First-principles data

Compound, Symmetry, System, Method, Result, measured
Br2GeHfZr, P3m1, -, r2SCAN+rVV10, magnetization M 0.00 μ_B/atom, -
AsHO2, Pc, -, r2SCAN, magnetization M 0.00 μ_B/atom, -
cubic antiperovskite Mg3NSb, -, -, r2SCAN, enthalpy of formation -0.75 eV atom⁻¹, -
CInNb2 MAX phase, -, -, r2SCAN, "unscreened plasma frequency ωp from the r²SCAN functional 4.24 eV; 300 K resistivity of 8-nm-wide square nanowires calculated with the r²SCAN functional 32.9 μΩ cm; electrical resistivity due to phonon scattering at 77 K, calculated with Ziman's formula and the r2SCAN functional 2.84 μΩ cm; relative temperature coefficient of the electron-phonon resistivity, d(ln ρ)/dT, at 300 K 0.40 % per K; r2SCAN Drude scattering time τ at 300 K 11.3 fs; r2SCAN electrical resistivity anisotropy ratio (max/min) 2.06", -
NaGaTe2, R3m, -, r2SCAN, cell volume per atom 32.1 A^3/atom, -
MnNiO6Tl2, R3, "double counting: following, kelvin: 600", "PBEsol+DMFT at 600 K, paramagnetic", calculated paramagnetic-phase band gap from dynamical mean-field theory 1.7 eV; largest long-lived local moment along one axis in paramagnetic DMFT 3.0 μB; maximum DMFT instantaneous local moment √⟨m_z²⟩ 3.16 μB, -
BiGaSe3, Ama2, -, "a learned potential, harmonic, on a structure that the potential relaxed and DFT didn't", "lowest Γ-point optical phonon frequency from a machine-learned potential (negative if imaginary) 15 cm⁻¹; ML-potential frequency of the top Gamma-point phonon excluding the LO shift 281 cm⁻¹; MLIP-predicted frequency of the softest cell-doubling mode (negative for an unstable mode) -12 cm⁻¹; wavenumber of the largest imaginary mode from a machine-learned force field (written as negative, 0 if absent) -12 cm⁻¹; phonon ω_max (MLIP) 295 cm⁻¹", -
CaCu2S2, P-3m1, -, r2SCAN+rVV10, cell volume per atom 16.9 A^3/atom, -
Ge3IrSr, I4mm, -, r2SCAN, cell volume per atom 20.3 A^3/atom, -
GeS3Sc, C2/m, -, r2SCAN+rVV10, cell volume per atom 22.0 A^3/atom, -
PaRuSn, C2/m, -, r2SCAN, degree of current spin polarization (negative when minority-spin dominated) 0.0 %; smallest unscreened plasma frequency for any polarisation direction 0.38 eV; intraband plasma frequency maximised over crystal directions 0.49 eV; ρλ product 479.3 10⁻¹⁶ Ω m²; ρ0λ along the optimal transport axis 367.9 10⁻¹⁶ Ω m²; ρ × λ (worst-case axis) 588.2 10⁻¹⁶ Ω m², -
LiO4RhTi, Imma, -, r2SCAN+rVV10, ρ 5.03 g/cm^3; ΔE vs. competing phases 11 meV/atom; crystal binding energy relative to isolated atoms 5.69 eV atom⁻¹, "LiO4RhTi (spinel, Fd-3m): density = 4.94 g/cm³ (X-ray)"